First-principles data

## a 2-atom Mo cluster on Si(100)-(2×1), with one OH and one H on each dimer, and every OH on the same side of the row, lowest form found, including any reaction with the surface
DFT-PBEsol results
remark: the same calculation in r2SCAN+rVV10 missed its lab check; may include a change of the surface itself; an atom lies within the surface; the lowest form lies wholly beneath the top layer; it reacts with the surface, and a lower structure may well be missing
binding energy per atom against isolated adatoms (positive if bound): 0.25 eV
energy per atom relative to the bulk metal: 1.78 eV
binding energy per atom against free atoms (positive if bound): 5.34 eV

## 2-atom cluster of niobium on an α-cristobalite SiO₂(101) slab terminated with 4.9 single silanols nm⁻², lowest form found, unreacted with the surface
r2SCAN+rVV10 results
remark: this method missed its lab check; rests on an intact structure that is metastable against reacting with the surface
binding energy per atom against isolated adatoms (positive if bound): 1.62 eV
energy to detach one atom as an isolated adatom: 3.24 eV
energy per atom relative to the bulk metal: 4.10 eV
binding energy per atom against free atoms (positive if bound): 2.66 eV

## a 3-atom Ti cluster on TiN(111), with a full layer of NH in the places of the next N, lowest form found, including any reaction with the surface
RPBE results
remark: the same calculation in r2SCAN+rVV10 missed its lab check; it reacts with the surface, and a lower structure may well be missing; an idealized termination
binding energy per atom against isolated adatoms (positive if bound): 0.31 eV